Calculations on Zn₃Sn (Pmmn, #59) with DFT-PBE yield a bulk modulus K of 56 GPa.

With DFT-PBEsol, we obtain for TaAsP (C2/m, #12) a bulk modulus K of 158 GPa.